Calculated properties

bare Ru(0001) versus amorphous Al2O3 with 7.2 OH per nm², initial uptake of tricarbonyl(trimethylenemethane)ruthenium after the inhibitor (dimethylamino)trimethylsilane (100 Pa; a layer with a one-molecule gap in each cell wherever it stays), precursor at 10 Pa by transition-state theory on optB88-vdW//r2SCAN+rVV10 (no better than guessing on published processes) (remark: r2SCAN+rVV10 missed its lab check on sticking probabilities; first steps on ideal surfaces, not a film's selectivity; one patch of a glass that a learned potential made; the slab has a lower form; this approach missed its lab check on selectivity; uptake on Ru(0001) may be too high) -> log10[uptake rate on Ru(0001) / uptake rate on Al2O3] at 150 °C 10.7